Calculated properties

r2SCAN meta-GGA predicts that HfTiNi₂Sn₂ (Pm, No. 6) has a Hf 5d orbital occupancy per atom of 3.1, an occupied Hf 5d band centre relative to the VBM of -2.22 eV, a Ti 3d orbital occupancy per atom of 2.9, an occupied Ti 3d band centre relative to the VBM of -1.52 eV, a Ni 3d orbital occupancy per atom of 8.8 and an occupied Ni 3d band centre relative to the VBM of -2.17 eV.

r2SCAN meta-GGA gives FeCu₄Al₅ (P4/mmm, No. 123) a Fe 3d orbital occupancy per atom of 7.2, a centre of gravity of the occupied Fe 3d states with respect to the Fermi energy of -1.71 eV, a Cu 3d orbital occupancy per atom of 9.7, a centre of gravity of the occupied Cu 3d states with respect to the Fermi energy of -4.52 eV, an Al 3p orbital occupancy per atom of 2.5 and a centre of gravity of the occupied Al 3p states with respect to the Fermi energy of -4.72 eV.